Computed values

crystal  space group  system  functional  result
rhodium silicide (RhSi)  No. 62  C interstitial, a further low-energy site, C surrounded by 1 Si and 3 Rh, offset 1.50 Å from the closest undisplaced Si position  DFT (r2SCAN)  minimum C-Si distance 1.83 angstrom; minimum C-Rh distance 1.94 angstrom
Mo3Si  Pm-3n  interstitial C, most stable site, C next to 1 Si and 1 Mo  DFT (r2SCAN)  minimum C-Si distance 1.74 angstrom; minimum C-Mo distance 1.92 angstrom; separation of the carbon atom from the closest ideal C-neighboring silicon lattice site 1.19 angstrom